Calculated properties

triclinic AgCu₃Ge₂S₆ in P1, #1 was studied in PET-OMAD-S (machine-learned potential), where its formation enthalpy equals -0.33 eV/atom. triclinic TiLi₂K₂S₄ in P1, #1 was studied in DFT-PBEsol, where its formation enthalpy equals -1.27 eV/atom.